Computed values

An O atom (neighbours Ga at 1.90 Å (which has 4 O), Ga at 2.04 Å (5 O), Zn at 2.05 Å (4 O); 2.38 Å from the defect) at an O vacancy (charge +2; the missing O was bonded to 2 In, 1 Ga and 1 Zn; nearest metals In at 2.1 Å, Ga at 2.2 Å, Zn at 2.5 Å, Zn at 3.6 Å and In at 3.6 Å) in amorphous indium gallium zinc oxide with an atomic ratio of In:Ga:Zn = 1:3:2 was studied in r2SCAN (remark: such values missed their lab check; a learned potential made the glass), where its quadrupole coupling C_Q of ¹⁷O equals -3.95 MHz and its field-gradient asymmetry η equals 0.54.
Within LAK on r²SCAN geometries, an O atom (bonded to 2 In and 2 Zn; to 2 In and 1 Zn without the defect; 3.29 Å from the defect) at an O vacancy holding one H (charge -1; as H on metal; the missing O was bonded to 3 In; nearest metals In at 1.9 Å, In at 2.2 Å, In at 2.4 Å, In at 2.5 Å and Ga at 3.6 Å) in amorphous indium gallium zinc oxide with an atomic ratio of In:Ga:Zn = 5:1:6 (remark: such values missed their lab check; a learned potential made the glass; it may ionize in a larger cell; metals trap two of the electrons, and in HSE06 such forms are almost never as stable as charge +1; includes a lasting rearrangement of the glass) is found to have a quadrupole coupling C_Q of ¹⁷O of 3.50 MHz.
Within LAK on r²SCAN geometries, an O atom (bonded to 2 In, 1 Ga and 1 Zn; 3.20 Å from the defect) at an O vacancy (charge 0; the missing O was bonded to 2 In and 1 Ga; nearest metals Ga at 1.6 Å, In at 1.8 Å, In at 2.4 Å, Ga at 3.4 Å and In at 3.6 Å) in low-density a-InGaZnO4 model with ρ = 4.75 g·cm⁻³ (remark: such values missed their lab check; a learned potential made the glass) is found to have a quadrupole coupling C_Q of ¹⁷O of -2.73 MHz.
An O atom (bonded to 2 In and 1 Ga; to 3 In and 1 Ga without the defect; 2.12 Å from the defect) at an O vacancy (charge +2; the missing O was bonded to 2 In and 1 Ga; nearest metals In at 2.1 Å, In at 2.7 Å, Ga at 3.0 Å, Ga at 3.1 Å and Ga at 3.2 Å) in amorphous In-Ga-O with In:Ga = 1:1 was studied in LAK on r²SCAN geometries (remark: such values missed their lab check; a learned potential made the glass; includes a lasting rearrangement of the glass), where its quadrupole coupling C_Q of ¹⁷O equals 4.34 MHz.
An O atom (bonded to 3 Ga; 2.49 Å from the defect) at an O vacancy holding one H (charge +1; as H on metal; the missing O was bonded to 3 Ga; nearest metals Ga at 1.8 Å, Ga at 1.8 Å, Ga at 2.6 Å, Ga at 3.1 Å and Ga at 3.4 Å) in amorphous Ga2O3 (a-Ga2O3) was studied in LAK on r²SCAN geometries (remark: such values missed their lab check; a learned potential made the glass), where its quadrupole coupling C_Q of ¹⁷O equals 5.24 MHz.
An O atom (bonded to 3 In at 2.07 to 2.16 Å) in amorphous indium gallium zinc oxide with an atomic ratio of In:Ga:Zn = 2:1:2 (pristine, quenched model 2) was studied in HSE06 on r²SCAN geometries (remark: such values missed their lab check; a learned potential made the glass), where its quadrupole coupling C_Q of ¹⁷O equals 5.29 MHz.
Within LAK on r²SCAN geometries, an O atom (bonded to 2 In and 1 Ga; 3.71 Å from the defect) at interstitial H (charge +1; as a hydroxyl; nearest metals Ga at 2.4 Å, In at 2.5 Å, Ga at 2.5 Å, Zn at 2.6 Å and Ga at 2.9 Å) in amorphous In-Ga-Zn oxide (In:Ga:Zn = 2:2:1) (remark: such values missed their lab check; a learned potential made the glass) is found to have a quadrupole coupling C_Q of ¹⁷O of 4.64 MHz.
Within HSE06 on r²SCAN geometries, an O atom (bonded to 2 In, 1 Ga and 1 Zn; 3.99 Å from the defect) at an O vacancy (charge +2; the missing O was bonded to 1 In, 1 Ga and 2 Zn; nearest metals Zn at 2.4 Å, In at 2.4 Å, Zn at 2.6 Å, Ga at 2.8 Å and Ga at 3.6 Å) in amorphous indium gallium zinc oxide with an atomic ratio of In:Ga:Zn = 1:1:2 (remark: such values missed their lab check; a learned potential made the glass; includes a lasting rearrangement of the glass) is found to have a quadrupole coupling C_Q of ¹⁷O of 2.76 MHz.
Within LAK on r²SCAN geometries, an O atom (bonded to 1 In and 3 Zn at 2.04 to 2.12 Å) in amorphous In-Ga-Zn oxide (In:Ga:Zn = 5:1:3) (defect-free, quenched sample 3) (remark: such values missed their lab check; a learned potential made the glass) is found to have a quadrupole coupling C_Q of ¹⁷O of 2.07 MHz.
An O atom (bonded to 1 In, 1 Ga and 2 Zn at 1.90 to 2.17 Å) in amorphous indium gallium zinc oxide with an atomic ratio of In:Ga:Zn = 3:1:2 (pristine, quenched model 2) was studied in HSE06 on r²SCAN geometries (remark: such values missed their lab check; a learned potential made the glass), where its quadrupole coupling C_Q of ¹⁷O equals -3.10 MHz.
An O atom (bonded to 4 Ga; 3.07 Å from the defect) at an O vacancy (charge 0; the missing O was bonded to 1 Ga and 2 Zn; nearest metals Ga at 1.4 Å, Zn at 1.6 Å, Zn at 2.2 Å, Ga at 3.1 Å and Ga at 3.5 Å) in amorphous Ga-Zn-O with Ga:Zn = 1:1 was studied in r2SCAN (remark: such values missed their lab check; a learned potential made the glass), where its quadrupole coupling C_Q of ¹⁷O equals 3.04 MHz and its field-gradient asymmetry η equals 0.68.
Within HSE06 on r²SCAN geometries, an O atom (bonded to 2 In and 2 Zn; 3.39 Å from the defect) at interstitial H (charge -1; as H on metal; nearest metals Zn at 1.8 Å, Zn at 1.9 Å, In at 2.1 Å, Zn at 2.9 Å and Zn at 3.0 Å) in amorphous In-Zn-O with In:Zn = 1:3 (remark: such values missed their lab check; a learned potential made the glass; usually not the lowest form at this charge) is found to have a quadrupole coupling C_Q of ¹⁷O of 2.34 MHz.
Within LAK on r²SCAN geometries, an O atom (neighbours Zn at 2.02 Å (which has 4 O), Zn at 2.04 Å (5 O), In at 2.09 Å (5 O), In at 2.25 Å (6 O); 3.93 Å from the defect) at interstitial H (charge -1; as H on metal; nearest metals In at 1.8 Å, Ga at 2.3 Å, Ga at 2.7 Å, Zn at 2.8 Å and Zn at 3.0 Å) in amorphous indium gallium zinc oxide with an atomic ratio of In:Ga:Zn = 4:2:3 (remark: such values missed their lab check; a learned potential made the glass; usually not the lowest form at this charge) is found to have a quadrupole coupling C_Q of ¹⁷O of -3.25 MHz and a field-gradient asymmetry η of 0.47.
Within r2SCAN, an O atom (bonded to 2 In and 1 Ga at 1.85 to 2.09 Å) in amorphous indium gallium zinc oxide with an atomic ratio of In:Ga:Zn = 2:1:1 (pristine, quenched model 7) (remark: such values missed their lab check; a learned potential made the glass) is found to have a quadrupole coupling C_Q of ¹⁷O of 4.65 MHz and a field-gradient asymmetry η of 0.28.
Within r2SCAN, an O atom (bonded to 4 In; 2.99 Å from the defect) at interstitial H (charge -1; as H on metal; nearest metals In at 1.9 Å, In at 1.9 Å, In at 2.6 Å, In at 2.6 Å and In at 3.8 Å) in amorphous In2O3 (a-In2O3) (remark: such values missed their lab check; a learned potential made the glass; usually not the lowest form at this charge) is found to have a quadrupole coupling C_Q of ¹⁷O of -1.98 MHz and a field-gradient asymmetry η of 0.78.
An O atom (bonded to 3 In; 2.16 Å from the defect) at interstitial H (charge -1; as a hydroxyl; nearest metals Ga at 2.5 Å, In at 2.6 Å, In at 2.9 Å, Ga at 3.0 Å and In at 3.1 Å) in amorphous In-Ga oxide (In:Ga = 3:1) was studied in HSE06 on r²SCAN geometries (remark: such values missed their lab check; a learned potential made the glass; metals trap two of the electrons, and in HSE06 such forms are almost never as stable as charge +1), where its quadrupole coupling C_Q of ¹⁷O equals 5.05 MHz.
An O atom (bonded to 4 Zn at 1.97 to 2.02 Å) in amorphous In-Zn-O with In:Zn = 1:5 (pristine, quenched model 2) was studied in r²SCAN with semicore states (remark: such values missed their lab check; a learned potential made the glass), where its quadrupole coupling C_Q of ¹⁷O equals 2.92 MHz.
An O atom (bonded to 3 Ga; 3.43 Å from the defect) at interstitial H (charge -1; as a hydroxyl; nearest metals Ga at 2.3 Å, Zn at 2.8 Å, Ga at 3.0 Å, Ga at 3.1 Å and Ga at 3.1 Å) in amorphous Ga-Zn-O with Ga:Zn = 5:1 was studied in LAK on r²SCAN geometries (remark: such values missed their lab check; a learned potential made the glass; metals trap two of the electrons, and in HSE06 such forms are almost never as stable as charge +1; the sign means little, as η is near 1), where its quadrupole coupling C_Q of ¹⁷O equals 3.81 MHz.
An O atom (bonded to 2 In and 1 Ga at 1.85 to 2.10 Å) in amorphous In-Ga-O with In:Ga = 2:1 (pristine, quenched model 1) was studied in LAK on r²SCAN geometries (remark: such values missed their lab check; a learned potential made the glass), where its quadrupole coupling C_Q of ¹⁷O equals 4.99 MHz.
An O atom (bonded to 1 In and 2 Ga; 3.53 Å from the defect) at an O vacancy (charge 0; the missing O was bonded to 1 In and 2 Ga; nearest metals Ga at 1.3 Å, Ga at 1.7 Å, In at 2.5 Å, Ga at 3.1 Å and Ga at 3.4 Å) in amorphous indium gallium zinc oxide with an atomic ratio of In:Ga:Zn = 1:4:1 was studied in r2SCAN (remark: such values missed their lab check; a learned potential made the glass), where its quadrupole coupling C_Q of ¹⁷O equals 3.47 MHz and its field-gradient asymmetry η equals 0.65.
Within HSE06 on r²SCAN geometries, an O atom (bonded to 1 In and 2 Ga; 2.78 Å from the defect) at an O vacancy holding one H (charge -1; as H on metal; the missing O was bonded to 1 In, 2 Ga and 1 Zn; nearest metals Zn at 1.8 Å, In at 2.2 Å, Ga at 2.4 Å, Ga at 3.1 Å and Zn at 3.4 Å) in amorphous In-Ga-Zn oxide (In:Ga:Zn = 1:2:1) (remark: such values missed their lab check; a learned potential made the glass; it may ionize in a larger cell; metals trap two of the electrons, and in HSE06 such forms are almost never as stable as charge +1) is found to have a quadrupole coupling C_Q of ¹⁷O of 5.70 MHz.
Within LAK on r²SCAN geometries, an O atom (bonded to 4 In at 2.17 to 2.28 Å) in amorphous indium gallium zinc oxide with an atomic ratio of In:Ga:Zn = 10:1:1 (pristine, quenched model 1) (remark: such values missed their lab check; a learned potential made the glass) is found to have a quadrupole coupling C_Q of ¹⁷O of -1.19 MHz.
Within HSE06 on r²SCAN geometries, an O atom (bonded to 3 In and 1 Zn; 1.63 Å from the defect) at interstitial H (charge +1; as a hydroxyl; nearest metals In at 2.4 Å, In at 2.8 Å, Zn at 2.8 Å, In at 2.8 Å and In at 2.9 Å) in amorphous In-Ga-Zn oxide (In:Ga:Zn = 3:1:1) (remark: such values missed their lab check; a learned potential made the glass; the sign means little, as η is near 1) is found to have a quadrupole coupling C_Q of ¹⁷O of -3.31 MHz.